We ran r2SCAN with HSE06 band edges on a V_Cd center in BeCdS₂ (Pna2₁) (at the chemical potential limit most favorable to the defect) (remark: further charges may be stable) and found that its formation energy with Fermi level in mid gap is 1.08 eV.

When ordered InTe₀.₇₅Se₀.₂₅ (101̄) (P2/c) (In₄Te₃Se-terminated, with In₄Te₃Se beneath) is calculated with r2SCAN+rVV10, the surface energy is 0.33 J/m².

When ordered Sr₀.₈Ca₀.₂O (110) (I4/m) (SrO-terminated, with CaO beneath, from the bulk band edges) is calculated with HSE06 hybrid DFT, the electron affinity is -0.35 eV.

When MoHf₂O₆ (011̄) (P1̄) (O-terminated, with O and Hf₂MoO₂ beneath) is calculated with r2SCAN+U, the outer atoms move out from slab middle (O) is 0.13 Å.